compound	symmetry	theory	remark	energy of mixing from Ti6C2N and Ti6O2N in the P42/mnm structure [meV/atom]
Ti₁₂C₃ON₂	Cmm2	HSE12s	doubtful: the cell and its end members may not have kept one structure	-15.58